Calculated properties

We ran TASK on Mn2Au10AlIn (I4/mmm, No. 139) and found that its net moment is 0.66 μB per atom.

When Ti5NbCo4 (P4/mmm, No. 123) is calculated with BEEF-vdW, the net moment is 0.32 μB per atom.

We ran r2SCAN on the (001) surface of Cr4SnS8 (F-43m) (5.0 Å film) and found that its net moment is 0.92 μB per atom.

We ran MVS on SmScSi (I4/mmm, No. 139) and found that its net moment is 1.98 μB per atom.